DFT results

Task: estimate the r2SCAN meta-GGA result for Ni at the Σ5 (210)[001] symmetric tilt grain boundary in fcc Rh (substituting for Rh 3.6 Å from the boundary plane, one solute atom per 0.81 nm²) (remark: this method missed its lab check).
Answer: segregation energy from a substitutional site in bulk Rh (negative if bound) -0.09 eV